amorphous InGaZnO4 (cooled at 3 K/ps), O atom (bonded to 2 Ga and 1 Zn; 3.75 Å from the defect) at interstitial H (charge -1; as a hydroxyl; nearest metals Ga at 2.3 Å, Ga at 2.5 Å, In at 2.7 Å, In at 2.9 Å and Ga at 2.9 Å) by LAK on r²SCAN geometries (remark: such values missed their lab check; a learned potential made the glass; it may ionize in a larger cell; metals trap two of the electrons, and in HSE06 such forms are almost never as stable as charge +1; includes a lasting rearrangement of the glass) → ¹⁷O NMR quadrupolar coupling parameter C_Q 4.44 MHz